Computed values

[PBEsol ΔSCF on r2SCAN+rVV10 geometries] Ru(0001) with one fcc-bound H atom per top-layer Ru atom, Mo atom (in C12H31MoN4, which has no bond to the surface; bonded to 4 N) of reacted Mo(NtBu)2(NMe2)2 (turned into C12H31MoN4 (with H from the slab, with no bond to the surface)), 0.63 nm⁻² coverage (remark: its lab check passed, but had no case like this; its calibration, in a metal, may not carry over; other products may be lower; a charge-transfer final state, so the main line may lie higher; less sure for a transition metal in a compound): BE(Mo 3d5/2) relative to the Fermi edge with single-line experimental calibration = 230.10 eV
[r2SCAN ΔSCF on r2SCAN+rVV10 geometries] uncovered (110) face of molybdenum, surface Mo atom (bonded to 10 Mo, and to Br of the adsorbate; level with the adsorbate-free surface's top heavy atom; one of 9 alike) beside reacted SiBr4 (split into BrSi (on Mo) and 3 × Br (on Mo)), 0.89 nm⁻² coverage (remark: its lab check passed, but had no case like this; other products may be lower): BE(Mo 3d5/2) relative to the Fermi edge with single-line experimental calibration = 227.74 eV, Mo 3d5/2 BE shift from the substrate signal = -0.16 eV, initial-state part of BE(Mo 3d5/2) − BE(substrate Mo 3d5/2) = -0.05 eV, ΔBE_final(Mo 3d5/2) vs. substrate peak = -0.11 eV
[PBEsol ΔSCF on r2SCAN+rVV10 geometries] clean (101)-oriented anatase-type TiO2 surface, Mo atom (bonded to O and 4 Cl, and to O of the surface) of intact adsorbed MoOCl4, 0.86 nm⁻² coverage (remark: its lab check passed, but had no case like this; partly dissociated, with a bond stretched by over 18%; its calibration, in a metal, may not carry over; at best metastable, as a reacted form is lower; less sure, as electrons probably drifted into a level that the hole pulls down; functionals disagree widely; less sure for a transition metal in a compound): Mo 3d5/2 binding energy (referenced to the vacuum level of the adsorbate-free surface, calibrated to one measured line) = 237.73 eV